First-principles data

| compound | system | theory | remark | average relative displacement of anions and cations on polarization reversal [Å] | path-averaged effective charge of an anion [e] |
|---|---|---|---|---|---|
| polar orthorhombic (Pca21) Hf0.5Zr0.5O2 with Ga on 6.25% of the cation sites and F on 3.12% of the anion sites | no applied stress, one quasirandom Hf15Zr15Ga2O62F2 supercell, single-domain homogeneous reversal by way of the T phase (P4_2/nmc) | r2SCAN+rVV10 | the tetragonal structure is distorted | 0.511 | -1.88 |
| vacancy-compensated Sb-doped Pca2₁ Hf0.5Zr0.5O2, Sb on 12.5% of cation sites and vacancies on 3.12% of O sites | unstressed, a single quasi-random Hf14Zr14Sb4O62 supercell, uniform P reversal in which polar and spacer layers trade places | r2SCAN+rVV10 | - | 0.469 | -1.87 |
| polar orthorhombic (Pca21) HfO2 with uncompensated vacancies on 3.12% of the O sites | (001) film at 0% biaxial strain, Hf32O62 cell, uniform polarization reversal with the polar and spacer layers swapping roles | r2SCAN+rVV10 | - | 0.577 | -2.01 |
| vacancy-compensated Fe-doped Pca2₁ HfO2, Fe on 18.8% of cation sites and vacancies on 4.69% of O sites | stress-free, single Hf26Fe6O61 special quasirandom structure, collective polarization reversal through the Pbcm intermediate with oxygen crossing the cation planes | r2SCAN+rVV10 | an electronic state is unsure | 0.785 | -2.03 |
| vacancy-compensated Gd-doped Pca2₁ ZrO2, Gd on 6.25% of cation sites and vacancies on 1.56% of O sites | (111) epitaxial film, biaxial strain of -1%, alloy modelled by one Zr30Gd2O63 SQS, spatially uniform switching where the spacer layers turn polar and the polar layers turn into spacers | r2SCAN+rVV10 | - | 0.538 | -1.99 |
| wurtzite Al0.67Sc0.33N with Be on 8.33% of the cation sites and O on 8.33% of the anion sites | stress-free, one quasi-random Al28Sc16Be4N44O4 cell, uniform polarization reversal through the layered hexagonal structure | r2SCAN+rVV10 | - | 1.008 | -2.91 |
| In-doped wurtzite AlN with In on 33.3% of cation sites | Al32In16N48 SQS (one configuration), (0001) film strained biaxially by -1%, homogeneous +P to -P or reverse switching through the layered hexagonal structure | r2SCAN+rVV10 | - | 1.297 | -2.94 |
| vacancy-compensated Sm-doped Pca2₁ ZrO2, Sm on 6.25% of cation sites and vacancies on 1.56% of O sites | unstressed, a single quasi-random Zr30Sm2O63 supercell, uniform P reversal in which polar and spacer layers trade places | r2SCAN+rVV10 | - | 0.518 | -1.97 |
| C-substituted Pca2₁ HfO2, 6.25% of cation sites | stress-free, single Hf30C2O64 special quasirandom structure, collective polarization reversal through the Pbcm intermediate with oxygen crossing the cation planes | r2SCAN+rVV10 | - | 0.738 | -2.02 |
| vacancy-compensated Mg-doped Pca2₁ ZrO2, Mg on 3.12% of cation sites and vacancies on 1.56% of O sites | (001) epitaxial film, biaxial strain of +1%, alloy modelled by one Zr31MgO63 SQS, spatially uniform switching where the spacer layers turn polar and the polar layers turn into spacers | r2SCAN+rVV10 | - | 0.521 | -1.93 |
| wurtzite Al0.67Sc0.33N with 8.33% Mg and 8.33% Hf on the cation sublattice | 0 GPa, one Al24Sc16Hf4Mg4N48 quasirandom supercell, spatially uniform +P to −P switching through P6_3/mmc | r2SCAN+rVV10 | - | 0.839 | -3.10 |
| wurtzite AlN with 16.7% Mg and 16.7% Ti on the cation sublattice | 0 GPa, one Al32Mg8Ti8N48 quasirandom supercell, spatially uniform +P to −P switching through P6_3/mmc | r2SCAN+rVV10 | - | 1.133 | -3.01 |
| polar orthorhombic (Pca21) Hf0.5Zr0.5O2 with Sn on 6.25% of the cation sites and uncompensated vacancies on 1.56% of the O sites | stress-free, one quasi-random Hf15Zr15Sn2O63 cell, uniform polarization reversal with oxygen crossing the cation planes, through Pbcm | r2SCAN+rVV10 | - | 0.693 | -2.07 |
| polar orthorhombic HfO2 (space group Pca2₁) | (101) film, biaxial strain ε = -1%, uniform switching, tetragonal pathway | r2SCAN+rVV10 | - | 0.586 | -1.95 |
| Er-doped wurtzite AlN with Er on 8.33% of cation sites | 0 GPa, one Al44Er4N48 quasirandom supercell, spatially uniform +P to −P switching through P6_3/mmc | r2SCAN+rVV10 | - | 1.161 | -2.98 |
| vacancy-compensated Y-doped Pca2₁ Hf0.5Zr0.5O2, Y on 6.25% of cation sites and vacancies on 1.56% of O sites | (001) epitaxial film, biaxial strain of +3%, alloy modelled by one Hf15Zr15Y2O63 SQS, spatially uniform switching by oxygen transit through the metal planes, via Pbcm | r2SCAN+rVV10 | - | 0.766 | -2.10 |